Calculated properties

When tetragonal (P42/nmc) Hf0.25Zr0.75O2:Ca with Ca at a cation-site fraction of 6.25% and compensating V_O at an O-site fraction of 3.12% (stress-free, one quasi-random Zr23Hf7Ca2O62 cell) is calculated with r2SCAN+rVV10 (remark: the tetragonal cell is distorted, and is tetragonal only on average), the mean Z* of Ca is 2.54 e, the mean Z* of Zr is 5.36 e, the mean Z* of Hf is 5.19 e and the mean Z* of O is -2.66 e.